BaAl2O4 (P-31m) was studied in r²SCAN, where its incompressibility equals 97 GPa.
Within r²SCAN, Re4WNbTa4(114) surface (#139) is found to have a specific surface energy of 3.8 J/m^2.
Within r²SCAN, CuNb3(110) surface (#129) is found to have a work function of 4.5 eV.
GaZr2Si3(104) surface (#38) was studied in r²SCAN, where its specific surface energy equals 1.4 J/m^2.
TiGeSb(112) surface (#129) was studied in r²SCAN, where its work function equals 4.5 eV.
GaZn16Cd15PTe31(100) surface (#8) was studied in r²SCAN, where its specific surface energy equals 0.3 J/m^2.
MoHfO5(010) surface (#15) was studied in r²SCAN, where its specific surface energy equals 0.6 J/m^2.
Within r²SCAN, W4TiC5(20-21) surface (#187) is found to have a specific surface energy of 3.5 J/m^2.